Calculated properties

CuBi2TlS4 in Cmcm was studied in r2SCAN+rVV10, where its electric field gradient (EFG) Vzz at copper nuclei equals -4.25 ×10²¹ V/m², its EFG asymmetry parameter η at the Cu site equals 0.91, its magnitude of CQ(Cu) equals 22.6 MHz and its highest NQR transition frequency for Cu equals 12.7 MHz.

KLiBiCl5 in C2/c was studied in r2SCAN+rVV10, where its electric field gradient (EFG) Vzz at potassium nuclei equals 2.12 ×10²¹ V/m², its EFG asymmetry parameter η at the K site equals 0.49, its magnitude of CQ(K) equals 3.09 MHz, its highest NQR transition frequency for K equals 1.61 MHz, its electric field gradient (EFG) Vzz at lithium nuclei equals 0.031 ×10²¹ V/m² and its EFG asymmetry parameter η at the Li site equals 0.62.

CsBaSiO4H in P21 was studied in r²SCAN, where its electric field gradient (EFG) Vzz at silicon nuclei equals 3.21 ×10²¹ V/m² and its EFG asymmetry parameter η at the Si site equals 0.39.

zircon-type ZrSiO4 was studied in r²SCAN, where its electric field gradient (EFG) Vzz at zirconium nuclei equals 4.95 ×10²¹ V/m², its EFG asymmetry parameter η at the Zr site equals 0.00, its magnitude of CQ(Zr) equals 21.1 MHz, its highest NQR transition frequency for Zr equals 6.32 MHz, its electric field gradient (EFG) Vzz at silicon nuclei equals -2.17 ×10²¹ V/m² and its EFG asymmetry parameter η at the Si site equals 0.00.

Within r²SCAN, Fe2CoAlC in P4/mmm is found to have an electric field gradient (EFG) Vzz at iron nuclei of -7.65 ×10²¹ V/m², an EFG asymmetry parameter η at the Fe site of 0.10, an electric field gradient (EFG) Vzz at cobalt nuclei of 1.42 ×10²¹ V/m², an EFG asymmetry parameter η at the Co site of 0.45, a magnitude of CQ(Co) of 14.4 MHz and a highest NQR transition frequency for Co of 3.03 MHz.

Y3Cu2In in P4/mmm was studied in r²SCAN, where its electric field gradient (EFG) Vzz at copper nuclei equals 0.91 ×10²¹ V/m², its EFG asymmetry parameter η at the Cu site equals 0.00, its magnitude of CQ(Cu) equals 4.82 MHz, its highest NQR transition frequency for Cu equals 2.41 MHz, its electric field gradient (EFG) Vzz at indium nuclei equals -8.07 ×10²¹ V/m² and its EFG asymmetry parameter η at the In site equals 0.00.

Within r²SCAN, Zn2Cu2Sc in P21/m is found to have an electric field gradient (EFG) Vzz at scandium nuclei of 5.51 ×10²¹ V/m², an EFG asymmetry parameter η at the Sc site of 0.10, a magnitude of CQ(Sc) of 29.3 MHz and a highest NQR transition frequency for Sc of 6.28 MHz.

Within r²SCAN, GaVFe2 in P4/mmm is found to have an electric field gradient (EFG) Vzz at iron nuclei of -1.45 ×10²¹ V/m², an EFG asymmetry parameter η at the Fe site of 0.69, an electric field gradient (EFG) Vzz at vanadium nuclei of -2.51 ×10²¹ V/m², an EFG asymmetry parameter η at the V site of 0.72, a magnitude of CQ(V) of 3.16 MHz and a highest NQR transition frequency for V of 0.639 MHz.

Within r2SCAN+U, LaZnNiFeO6 in Cm is found to have an electric field gradient (EFG) Vzz at lanthanum nuclei of -15.3 ×10²¹ V/m², an EFG asymmetry parameter η at the La site of 0.46, a magnitude of CQ(La) of 76.2 MHz, a highest NQR transition frequency for La of 16.0 MHz, an electric field gradient (EFG) Vzz at zinc nuclei of -2.21 ×10²¹ V/m² and an EFG asymmetry parameter η at the Zn site of 0.28.

Zn4LaCa2 in Immm was studied in r²SCAN, where its electric field gradient (EFG) Vzz at calcium nuclei equals -0.31 ×10²¹ V/m², its EFG asymmetry parameter η at the Ca site equals 0.07, its magnitude of CQ(Ca) equals 0.304 MHz, its highest NQR transition frequency for Ca equals 0.065 MHz, its electric field gradient (EFG) Vzz at lanthanum nuclei equals 4.65 ×10²¹ V/m² and its EFG asymmetry parameter η at the La site equals 0.60.

Ga2SrP2 in P21/c was studied in r²SCAN, where its electric field gradient (EFG) Vzz at strontium nuclei equals 1.96 ×10²¹ V/m², its EFG asymmetry parameter η at the Sr site equals 0.44, its magnitude of CQ(Sr) equals 14.4 MHz and its highest NQR transition frequency for Sr equals 2.37 MHz.

Pd9ZrCa2 in P4/mmm was studied in r²SCAN, where its electric field gradient (EFG) Vzz at calcium nuclei equals 0.09 ×10²¹ V/m², its EFG asymmetry parameter η at the Ca site equals 0.00, its magnitude of CQ(Ca) equals 0.091 MHz, its highest NQR transition frequency for Ca equals 0.019 MHz, its electric field gradient (EFG) Vzz at zirconium nuclei equals -0.11 ×10²¹ V/m² and its EFG asymmetry parameter η at the Zr site equals 0.00.

Within r²SCAN, La2FeZnN in P4/mmm is found to have an electric field gradient (EFG) Vzz at lanthanum nuclei of -22.4 ×10²¹ V/m², an EFG asymmetry parameter η at the La site of 0.03, a magnitude of CQ(La) of 111 MHz, a highest NQR transition frequency for La of 23.9 MHz, an electric field gradient (EFG) Vzz at iron nuclei of -7.20 ×10²¹ V/m² and an EFG asymmetry parameter η at the Fe site of 0.00.

In2ZnPt2RhZr3 in Amm2 was studied in r²SCAN, where its electric field gradient (EFG) Vzz at indium nuclei equals 5.83 ×10²¹ V/m², its EFG asymmetry parameter η at the In site equals 0.66, its magnitude of CQ(In) equals 109 MHz and its highest NQR transition frequency for In equals 17.5 MHz.

Within r²SCAN, Ag4Mg8Sr in I4/mmm is found to have an electric field gradient (EFG) Vzz at strontium nuclei of 0.63 ×10²¹ V/m², an EFG asymmetry parameter η at the Sr site of 0.00, a magnitude of CQ(Sr) of 4.67 MHz, a highest NQR transition frequency for Sr of 0.779 MHz, an electric field gradient (EFG) Vzz at silver nuclei of -3.93 ×10²¹ V/m² and an EFG asymmetry parameter η at the Ag site of 0.51.

Within r²SCAN, K6O(SO4)2 in Fm-3m is found to have an electric field gradient (EFG) Vzz at potassium nuclei of -0.92 ×10²¹ V/m², an EFG asymmetry parameter η at the K site of 0.00, a magnitude of CQ(K) of 1.34 MHz, a highest NQR transition frequency for K of 0.668 MHz and an electric field gradient (EFG) Vzz at sulfur nuclei of 0.00 ×10²¹ V/m².

Within r²SCAN, RhRu2Ni2 in C2/m is found to have an electric field gradient (EFG) Vzz at rhodium nuclei of -1.57 ×10²¹ V/m² and an EFG asymmetry parameter η at the Rh site of 0.70.

Within r²SCAN, LaGeF7 in P21/c is found to have an electric field gradient (EFG) Vzz at lanthanum nuclei of -10.4 ×10²¹ V/m², an EFG asymmetry parameter η at the La site of 0.81, a magnitude of CQ(La) of 52.0 MHz, a highest NQR transition frequency for La of 10.4 MHz, an electric field gradient (EFG) Vzz at germanium nuclei of -0.43 ×10²¹ V/m² and an EFG asymmetry parameter η at the Ge site of 0.92.

Au2SrAs4 in Fddd was studied in r2SCAN+rVV10, where its electric field gradient (EFG) Vzz at strontium nuclei equals -4.05 ×10²¹ V/m², its EFG asymmetry parameter η at the Sr site equals 0.50, its magnitude of CQ(Sr) equals 29.9 MHz, its highest NQR transition frequency for Sr equals 4.88 MHz, its electric field gradient (EFG) Vzz at arsenic nuclei equals -18.2 ×10²¹ V/m² and its EFG asymmetry parameter η at the As site equals 0.46.

HfTaGa in Ima2 was studied in r²SCAN, where its electric field gradient (EFG) Vzz at hafnium nuclei equals -8.16 ×10²¹ V/m², its EFG asymmetry parameter η at the Hf site equals 0.19, its magnitude of CQ(Hf) equals 665 MHz, its highest NQR transition frequency for Hf equals 142 MHz, its electric field gradient (EFG) Vzz at tantalum nuclei equals -10.1 ×10²¹ V/m² and its EFG asymmetry parameter η at the Ta site equals 0.65.

Within r²SCAN, In3Hf5P in P63/mcm is found to have an electric field gradient (EFG) Vzz at indium nuclei of 8.66 ×10²¹ V/m², an EFG asymmetry parameter η at the In site of 0.64, a magnitude of CQ(In) of 162 MHz, a highest NQR transition frequency for In of 26.0 MHz, an electric field gradient (EFG) Vzz at phosphorus nuclei of 0.99 ×10²¹ V/m² and an EFG asymmetry parameter η at the P site of 0.00.

Within r²SCAN, MgPd5Pt2 in Pbam is found to have an electric field gradient (EFG) Vzz at magnesium nuclei of 0.26 ×10²¹ V/m², an EFG asymmetry parameter η at the Mg site of 0.05, a magnitude of CQ(Mg) of 1.24 MHz and a highest NQR transition frequency for Mg of 0.372 MHz.

Ga12Ir6Ca in R-3m was studied in r²SCAN, where its electric field gradient (EFG) Vzz at calcium nuclei equals -1.25 ×10²¹ V/m², its EFG asymmetry parameter η at the Ca site equals 0.00, its magnitude of CQ(Ca) equals 1.23 MHz and its highest NQR transition frequency for Ca equals 0.264 MHz.

Sc6PtSe3S2 in C2/m was studied in r²SCAN, where its electric field gradient (EFG) Vzz at sulfur nuclei equals -0.26 ×10²¹ V/m², its EFG asymmetry parameter η at the S site equals 0.05, its magnitude of CQ(S) equals 0.440 MHz and its highest NQR transition frequency for S equals 0.220 MHz.